[PET-OMat-S (machine-learned potential)] Pd2CoAu (space group P4/mmm, no. 123): formation energy = 0.0 eV/atom
[r2SCAN meta-GGA] AgCdAlSe3 (space group Cm): formation energy = -0.7 eV/atom